{"formula": "C18H14BrN3O2S", "sg": "P-1", "xc": "r2SCAN+rVV10", "formation energy [eV per atom]": -0.05}
{"formula": "monoclinic TlLi4SbO6", "sg": "C2, #5", "xc": "r2SCAN meta-GGA", "formation energy [eV per atom]": -1.75}
{"formula": "monoclinic C10H10N8O6S", "sg": "C2/c, #15", "xc": "r2SCAN+rVV10", "formation energy [eV per atom]": -0.39}
{"formula": "tetragonal PtCo2Fe", "sg": "I-4m2, #119", "xc": "r2SCAN meta-GGA", "formation energy [eV per atom]": -0.14}
{"formula": "monoclinic YBa3Sb3", "sg": "C2/c, #15", "xc": "r2SCAN+rVV10", "formation energy [eV per atom]": -1.34}
{"formula": "hexagonal Bi2Sn3AuSr3", "sg": "P-62m, #189", "xc": "r2SCAN+rVV10", "formation energy [eV per atom]": -0.68}
{"formula": "CuAg8In2", "sg": "C2/m", "xc": "r2SCAN meta-GGA", "formation energy [eV per atom]": 0.01}
{"formula": "hexagonal AlNi2Ca", "sg": "P6_3/mmc, #194", "xc": "r2SCAN meta-GGA", "formation energy [eV per atom]": -0.36}
{"formula": "K6I3Br2Cl", "sg": "C2/m", "xc": "r2SCAN+rVV10", "formation energy [eV per atom]": -1.88}
{"formula": "cubic AlZnIrTi", "sg": "F-43m, #216", "xc": "r2SCAN meta-GGA", "formation energy [eV per atom]": -0.74}
{"formula": "monoclinic SnInTi4", "sg": "C2/m, #12", "xc": "r2SCAN meta-GGA", "formation energy [eV per atom]": -0.28}
{"formula": "monoclinic Np2CdRb2Se6", "sg": "C2/m, #12", "xc": "r2SCAN+rVV10", "formation energy [eV per atom]": -1.41}